According to r²SCAN, Mg₂Zn₃Sn [P6₃/mmc] has a Vzz at the Mg nucleus of 0.52 ×10²¹ V/m², a η of the EFG at Mg of 0.00, an abs(CQ) for Mg of 2.51 MHz, a highest-frequency Mg NQR line of 0.753 MHz, a Vzz at the Zn nucleus of 7.60 ×10²¹ V/m² and a η of the EFG at Zn of 0.21.

At the r2SCAN+rVV10 level, Ba₂Ca₂Sb₂F [I4/mmm] shows a Vzz at the F nucleus of -1.68 ×10²¹ V/m² and a η of the EFG at F of 0.00.

According to r²SCAN, CrMn₅Co₆ [Immm] has a Vzz at the Cr nucleus of -0.22 ×10²¹ V/m², a η of the EFG at Cr of 0.55, an abs(CQ) for Cr of 0.797 MHz and a highest-frequency Cr NQR line of 0.418 MHz.

According to r2SCAN+rVV10, SrLa5P6 [C2/m] has a Vzz at the Sr nucleus of 0.24 ×10²¹ V/m², a η of the EFG at Sr of 0.35, an abs(CQ) for Sr of 1.74 MHz and a highest-frequency Sr NQR line of 0.287 MHz.